Formula	Space group	System	Functional	Remark	Result
AgCuAl3	No. 164	palladium atom occupying a silver lattice site, 1 in every 8 substituted	r2SCAN+SOC	doubtful: it includes the strain energy of another functional's geometry	substitution energy -2.35 eV
Ta2InSe2S2	No. 44	-	PET-OMAD-S (machine-learned potential)	-	lowest Γ-point phonon frequency excluding acoustic modes (imaginary reported as negative) 42.76 1/cm
TiPd2	No. 139	gold atom occupying a palladium lattice site, 1 in every 18 substituted	r2SCAN	-	electronic density of states near the Fermi level (within about 0.4 eV) 0.574 states/eV per atom
Ca4N2BrI	R-3m	-	HSE06	-	V/N 21.6 Å³/atom
Ga2SSe2	Cm	(010) surface, 9.4 Å film	HSE12s	-	theoretical energy gap 2.88 eV
In4Bi3Sb	No. 215	-	GAM	-	V/N 42.5 Å³/atom
Na2Li2NpO5(010) surface	No. 8	4.5 Å slab	HSE12s	-	theoretical energy gap 4.05 eV
Rh2Co	P-3m1	-	mBEEF	doubtful: it includes the strain energy of another functional's geometry	heat of formation 0.01 eV per atom
Ag3VTe4	No. 31	-	HSE06	-	theoretical maximum gap around the Fermi energy 0.668 eV; theoretical E_LUMO − E_HOMO 0.668 eV
Ca2BiS	R-3m	-	PET-OMat-S (machine-learned potential)	without LO-TO splitting	highest-frequency Γ mode without LO–TO splitting 235 1/cm
Pt3Sn4	No. 12	-	MACE-MPA-0 (machine-learned potential)	-	V/N 21.8 Å³/atom
In6AsSb5	No. 1	gallium atom occupying an indium lattice site (site 3 of 6), 1 in every 18 substituted	BEEF-vdW	-	theoretical E_LUMO − E_HOMO 0.000 eV
La6PtMg2	P-62m	-	r2SCAN	doubtful: it includes the strain energy of another functional's geometry	heat of formation -0.32 eV per atom
Sr2Rh5Zn5	Pmmm	Ca substituting for Sr (next to 12 Rh and 6 Zn), 1 in 4	r2SCAN	-	substitution energy -0.06 eV
NiSn(10-10) surface	No. 191	10.6 Å slab	r2SCAN	-	surface formation energy 1.16 J/m²
ordered In0.625Al0.375Sb	No. 8	neutral indium vacancy (site 1 of 5), 48-atom simulation cell	B3LYP	doubtful: the run may have ended in a false, metastable or unconverged electronic or spin state	theoretical E_LUMO − E_HOMO 0.000 eV; cell spin magnetic moment 0.000 μB; largest on-site spin moment 0.100 μB